With scalar-relativistic Hartree-Fock, we obtain for an isolated system of one neutral zirconium atom and one neutral antimony atom (energies in the center-of-mass system, collision at zero impact parameter, lowest state found) (remark: not checked against measurements) an internuclear separation at closest approach for E = 1 eV of 2.311 Å, an internuclear separation at closest approach for E = 3 eV of 2.125 Å, an internuclear separation at closest approach for E = 10 eV of 1.850 Å, an internuclear separation at closest approach for E = 30 eV of 1.567 Å, an internuclear separation at closest approach for E = 100 eV of 1.239 Å and an internuclear separation at closest approach for E = 300 eV of 0.955 Å.
Calculations on Hf adatom on free-standing graphene with a tetravacancy (one C and its three nearest neighbours removed) (TS for passing through the sheet) with r²SCAN+rVV10 yield a vertical distance from the sheet midplane of 0.15 Å, a QTAIM charge of Hf of 2.20 e, a Hirshfeld spin population of Hf, N↑ − N↓ of 0.00 μ_B, a total magnetic moment of 0 μ_B, a shortest Hf-C distance of 2.28 Å and an E_def of the sheet of 4.82 eV.
Calculations on the gas-phase reaction WHF4 → WF3 + HF with transition-state theory on r²SCAN-D4//PBE0-D3(BJ) (remark: not checked against measurements; the saddle lies below the separated products; the products need a change of spin) yield a log10 of the high-pressure-limit rate constant in s⁻¹ at 200 °C of -8.2, a log10 of the high-pressure-limit rate constant in s⁻¹ at 300 °C of -4.4 and a log10 of the high-pressure-limit rate constant in s⁻¹ at 400 °C of -1.7.
Calculations on the gas-phase ion-pair formation e⁻ + Ga(vinyl)2 → Ga(vinyl)⁺ + C2H3⁻ + e⁻ with ωB97M-V//ωB97X-D3(BJ) (remark: not checked against measurements) yield a thermochemical threshold at 0 K of 8.89 eV.
Calculations on a surface Si atom (bonded to 3 Si, and to N of the adsorbate; 0.3 Å below the adsorbate-free surface's top heavy atom) beside the adsorbed product of the step HfCp(NMe2)3 → Hf(C5H5)(NMe2)2* + NMe2* on bare Si(100), with buckled dimers (p(2×2)) (coverage 0.85 per nm²) with r²SCAN on r²SCAN+rVV10 geometries (remark: the product may have lower forms) yield an initial-state Bader charge of Si (no core hole) of 0.38 e and a q_Bader(Si) with the core hole (hole charge included) of -0.49 e.
With rev-vdW-DF2, we obtain for A15 Mo3Al (Pm-3n, cubic) a phonon cutoff frequency ν_max, excluding LO–TO splitting of 346 cm-1, a ZPE of 0.042 eV/atom and a phonon entropy at 298 K per mole of formula units of 102.0 J/(mol K).
Calculations on Ga on Zn's site next to a vacancy of O in InGaZnO4 (P2/m) (with its cations ordered, on the O site with 2 Ga + 2 Zn neighbours at a mean 1.99 Å, net spin 1 μB at charge +2 and 0 μB at charge +1, in a metastable form at charge +2) with DFT-HSE06 (remark: one charge is never the lowest (negative U); the pair isn't bound at some charges; such energies were too low in their lab check) yield a vertical emission energy for radiative capture of an electron by the defect in charge state +2 of 0.27 eV, a vertical optical transition energy for electron ionization at q = +1 of 2.67 eV, a vertical emission energy for radiative hole capture at charge state +1 of 0.35 eV and a vertical valence-band-to-defect transition energy, initial charge +2 of 2.75 eV.
Calculations on a single Cu adatom on a single pseudomorphic layer of Pd on W(110) with DFT-PBEsol (remark: the same calculation in r2SCAN+rVV10 missed its lab check on metal adatoms; the added element's arrangement is assumed) yield an energy change on adsorbing an isolated atom on the surface (negative if bound) of -3.167 eV.
Calculations on an O atom (neighbours Ga at 1.86 Å (which has 4 O), Ga at 1.90 Å (4 O), Ga at 1.94 Å (5 O)) in amorphous Ga2O3 (non-defective cell, melt-quench realization 4, spectrum broadened by 1 eV, photon energies calibrated using the experimental ZnO peak) with LAK with a full core hole on r²SCAN geometries (remark: not checked against measurements; a learned potential made the glass) yield a σ_peak (O K-edge absorption, 1st of 2 peaks) of 1.71 Mb and a maximum cross-section σ_max of O K-edge absorption peak 2 of 2 of 0.93 Mb.
Calculations on the reaction Al* + F* + C2H6(g) → Al(C2H5)* + HF(g) at a top Al atom (originally bonded to 5 F) on five-coordinate site of α-AlF3(01-12) (1.92 nm² supercell) with RPBE//r²SCAN+rVV10 (remark: not checked against measurements; a state may be metastable) yield an energy of reaction for ligand uptake of 2.93 eV.
Calculations on a 3-atom W cluster on monolayer MoS2 (unreacted with the surface) with r²SCAN+rVV10 (remark: this method missed its lab check; rests on an intact structure that is metastable against reacting with the surface) yield an energy of the heaped or upright form less the flat-lying form of 0.14 eV.
Calculations on dicobalt hexacarbonyl tert-butylacetylene adsorbed on α-quartz SiO2(0001) with 9.7 geminal silanols per nm² (intact molecule, surface coverage 0.70 nm^-2) with r²SCAN+rVV10 (remark: this method missed its lab check) yield an adsorption energy E_ads (negative = exothermic) of -0.81 eV.
With rev-vdW-DF2, we obtain for the reaction CH2CHCO* + O* → CHCHCO* + OH* on Co(0001) (remark: this method missed its lab check) an E_TS − E_IS, with the reactants adsorbed separately as the initial state of 1.10 eV.
With RPBE//r²SCAN+rVV10, we obtain for the reaction Cl* + H* → HCl(g) (recombinative desorption) with one atom from each of two neighbouring top atoms that aren't dimerised (GeH-Cl and GeH-H) on otherwise H-covered Ge(001)-2×1, strained by −1.5% in its plane (2.48 nm² cell) (remark: not checked against measurements) an energy change of reaction, final state = separated products of 0.09 eV, a reaction energy with products still adsorbed of 0.16 eV and an energy cost of desorbing the gaseous product from the surface of -0.07 eV.
Calculations on L12 ScPt3 (Pm-3m, cubic) with RPBE + Boltzmann transport with electron-phonon scattering (remark: the same calculation in r2SCAN missed its lab check) yield an intrinsic (phonon-limited) resistivity ρ at 295 K of 18.1 uOhm cm and an electron mean free path at 295 K, ρλ/ρ_ph of 5.68 nm.
With rev-vdW-DF2, we obtain for BH2 on the (111) surface of molybdenum a shortest B–Mo bond length between adsorbate and surface of 2.32 Å, a shortest H–Mo bond length between adsorbate and surface of 1.97 Å and an intra-adsorbate B–H bond length of 1.28 Å.